At the r2SCAN ΔSCF on r2SCAN+rVV10 geometries level, a surface W atom (bonded to 10 W, and to Al of the adsorbate; level with the adsorbate-free surface's top heavy atom; one of 2 alike) beside the adsorbed product of the step AlHMe2 → AlMe2* + H* on clean (110) surface of tungsten (at a coverage of 0.88/nm²) (remark: its lab check passed, but had no case like this; the product may have lower forms) shows a W 4f7/2 core-level binding energy relative to EF (calibrated against one experimental peak) of 31.02 eV, a W 4f7/2 binding energy shift relative to the substrate peak of -0.37 eV, a W 4f7/2 core-level shift excluding final-state screening, relative to the same line of the substrate of -0.23 eV and a final-state (screening) contribution to the W 4f7/2 binding energy shift from the substrate line of -0.14 eV.

At the HSE06 ΔSCF on r2SCAN+rVV10 geometries level, a W atom (bonded to 2 O and 2 Cl, and to O of the surface) of intact adsorbed WO2Cl2 on α-cristobalite SiO₂(101) surface with 4.9 single silanol groups per nm² (at a coverage of 0.61/nm²) (remark: its lab check passed, but had no case like this; its calibration, in a metal, may not carry over; less sure for a transition metal in a compound) shows a binding energy Eb of the tungsten 4f7/2 level with respect to the vacuum level of the surface without adsorbates (calibrated to one measured line) of 41.91 eV.